Calculated properties

Compound, Space group, System, Functional, Remark, Result
ordered Sr0.75Ca0.25HfO3, Pm, "niobium-on-hafnium substitution (Nb(Hf)), site 2c at 0.49 0.25 0.97", r2SCAN with HSE06 band edges, further charges may be stable, (0/1+) charge transition level above the VBM 4.41 eV; (0/1+) charge transition level below the CBM 1.50 eV; (1-/0) charge transition level above the VBM 4.86 eV; (1-/0) charge transition level below the CBM 1.04 eV; (2-/1-) charge transition level above the VBM 5.42 eV; (2-/1-) charge transition level below the CBM 0.49 eV
3R-tungsten(IV) selenide, -, "vacant selenium site (Va(Se)), site 3a at 0 0 0.25", DD-RSH-CAM, -, (1-/0) charge transition level above the VBM 1.14 eV; (1-/0) charge transition level below the CBM 0.40 eV
indium gallium zinc oxide, P2/m, "complex formed by an aluminum-on-zinc substitution and a vacant oxygen site (Al(Zn)–Va(O)), an ordered alloy", r²SCAN, -, (1+/3+) charge transition level above the VBM 1.28 eV
HfS2, Fd-3m, Sc on Hf's site, r2SCAN with HSE06 band edges, further charges may be stable, (1-/1+) charge transition level above the VBM 0.05 eV; (1-/1+) charge transition level below the CBM 1.38 eV
ordered Mg0.5Zn0.5Se0.5S0.5, R3m, nitrogen-on-selenium substitution (N(Se)), r2SCAN with HSE06 band edges, further charges may be stable, (1-/0) charge transition level above the VBM 0.40 eV; (1-/0) charge transition level below the CBM 2.62 eV
Mg5ZnO6, C2/m, "aluminum-on-magnesium substitution (Al(Mg)), site 2a at 0 0 0", HSE06, -, (0/1+) charge transition level above the VBM 5.46 eV; (0/1+) charge transition level below the CBM 0.04 eV
baddeleyite (zirconium(IV) oxide), -, complex formed by a chlorine-on-oxygen substitution and a nitrogen-on-oxygen substitution (Cl(O)–N(O)), r²SCAN, Cl_O–N_O(+6) may not be converged; Cl_O–N_O(+5) may not be converged, (5+/6+) charge transition level above the VBM 0.14 eV
AgCu3O2, R-3m, F on O's site, HSE06, -, (1-/1+) charge transition level above the VBM 1.23 eV; (1-/1+) charge transition level below the CBM 0.72 eV
HfZrO4, P-4m2, Hf on Zr's site, HSE06, -, (2-/0) charge transition level above the VBM 5.29 eV; (2-/0) charge transition level below the CBM 0.67 eV
Ga4SiO8, C2/m, interstitial H, r2SCAN with HSE06 band edges, further charges may be stable, (1-/1+) charge transition level above the VBM 3.58 eV; (1-/1+) charge transition level below the CBM 1.01 eV
rock salt magnesium monoxide, -, sodium-on-magnesium substitution (Na(Mg)), r2SCAN with HSE06 band edges, further charges may be stable, (1-/0) charge transition level above the VBM 1.17 eV; (1-/0) charge transition level below the CBM 5.37 eV
Ba2MgAs2, Cmc21, barium interstitial (Ba(i)), DD-RSH-CAM, further charges may be stable, (1+/2+) charge transition level above the VBM 1.39 eV; (1+/2+) charge transition level below the CBM 0.21 eV
wurtzite gallium mononitride, P63mc, complex formed by a carbon-on-gallium substitution and a fluorine-on-nitrogen substitution (C(Ga)–F(N)), r²SCAN, the host may rearrange around C_Ga–F_N(-1); at or just beyond a band edge in HSE06, (1-/0) charge transition level above the VBM 2.69 eV
SrZnAsF, P4/nmm, hydrogen interstitial (H(i)), HSE06, -, (1-/1+) charge transition level above the VBM 1.03 eV; (1-/1+) charge transition level below the CBM 0.48 eV
CoNbO4, C2/m, "O vacancy, site 4i at 0.26 0 0.64", r2SCAN with HSE06 band edges, further charges may be stable, (0/1+) charge transition level above the VBM 2.29 eV; (0/1+) charge transition level below the CBM 1.07 eV
beta-Si3N4, P63/m, B on Si's site next to B on Si's site, PBE0, the host may rearrange around B_Si–B_Si(+1); the host may rearrange around B_Si–B_Si(0), (0/1+) charge transition level above the VBM 0.90 eV
shcherbinaite (divanadium pentoxide), -, oxygen interstitial (O(i)), HSE06, further charges may be stable, (2-/0) charge transition level above the VBM 2.80 eV; (2-/0) charge transition level below the CBM 0.46 eV
kieserite (MgSO4·H2O), -, "fluorine-on-oxygen substitution (F(O)), site 4e at 0 0.88 0.25", HSE06, -, (1-/1+) charge transition level above the VBM 3.98 eV; (1-/1+) charge transition level below the CBM 3.69 eV
Ca2Al2Hf2O9, Pbcn, "F on O's site, site 8d at 0.01 0.23 0.93", HSE06, further charges may be stable, (1-/1+) charge transition level above the VBM 5.79 eV; (1-/1+) charge transition level below the CBM 1.06 eV
ordered Mg0.5Hg0.5SnP2, I-4, "vanadium-on-tin substitution, site 2d at 0 0.5 0.75", r2SCAN+rVV10 with HSE06 band edges, -, (0/1+) charge transition level above the VBM 0.29 eV; (0/1+) charge transition level below the CBM 1.06 eV; (1-/0) charge transition level above the VBM 0.75 eV; (1-/0) charge transition level below the CBM 0.60 eV
RbAg3S2, C2/m, "fluorine-on-sulfur substitution (F(S)), site 4i at 0.2 0 0.7", HSE06, -, (1-/1+) charge transition level above the VBM 0.62 eV; (1-/1+) charge transition level below the CBM 0.53 eV
sulvanite-type Cu3NbTe4, -, nitrogen-on-tellurium substitution (N(Te)), r2SCAN+rVV10 with HSE06 band edges, -, (1-/0) charge transition level above the VBM 0.09 eV; (1-/0) charge transition level below the CBM 1.43 eV
zinc blende gallium monophosphide, -, complex formed by a tellurium-on-phosphorus substitution and a vacant phosphorus site (Te(P)–Va(P)), r²SCAN, Te_P–v_P can rearrange into a lower defect, (0/2+) charge transition level above the VBM 0.53 eV
ordered Ga0.25Al0.75P, P-43m, vacant aluminum site (Va(Al)), HSE06, -, (3-/2-) charge transition level above the VBM 1.68 eV; (3-/2-) charge transition level below the CBM 0.63 eV